Calculated properties

When beta-pyrochlore CsW₂O₆ is calculated with GGA-PBEsol, the net magnetic moment μ is 0.11 Bohr magnetons per atom.